Calculated properties

crystal, space group, system, theory, "band gap of the bands used, in HSE06 with spin-orbit coupling [eV]"
antiperovskite Sr3SbN, Pm-3m, "temperature: 300, bands: hse06, carriers: holes, doping: 19", r2SCAN's bands fitted to HSE06's (with spin-orbit coupling), 0.86